{"formula": "trigonal Ga₂Al₂AsN₃", "sg": "No. 156", "xc": "SCAN+rVV10", "mean density of states in a window of roughly ±0.2 eV centred on E_F [states/eV per atom]": 0.145}
{"formula": "orthorhombic Ca₂PdNiZn", "sg": "No. 44", "case": "at a pressure of 20 GPa", "xc": "r2SCAN-L", "mean density of states in a window of roughly ±0.2 eV centred on E_F [states/eV per atom]": 0.439}